DFT results

PBE0-D3(BJ)/SMD//B3LYP-D4 with no outer waters predicts that [Bi(NH₂OH)(H₂O)₇]^3+ + NH₂OH <=> [Bi(NH₂OH)₂(H₂O)₆]^3+ + H₂O (aqueous) (ligand, in any protonation state: hydroxylamine) (remark: the same calculation in ωB97M-V/SMD missed its lab check; the method's mean absolute error on like measurements is 10.0 log units) has a log10 of the stability constant at 25 °C of 3.5.
PBE0-D3(BJ)/SMD//B3LYP-D4 with no outer waters gives [Ir(H₂O)₆]^3+ + C₃H₄N₂ <=> [Ir(C₃H₄N₂)(H₂O)₅]^3+ + H₂O (aqueous) (ligand, in any protonation state: pyrazole) (remark: the same calculation in ωB97M-V/SMD missed its lab check; the method's mean absolute error on like measurements is 10.0 log units) a log10 of the stability constant at 25 °C of 13.1.
r2SCAN-D4/SMD//B3LYP-D4 with 12 explicit outer waters gives the aqueous equilibrium [Fe(C₆H₄O₂)₂(H₂O)₂]⁻ + C₆H₄O₂²⁻ ⇌ [Fe(C₆H₄O₂)₃]³⁻ + 2 H₂O (ligand, in any protonation state: catecholate) (remark: the same calculation in ωB97M-V/SMD missed its lab check; the method's mean absolute error on like measurements is 2.9 log units) a log10 of the stability constant at 25 °C of 9.9.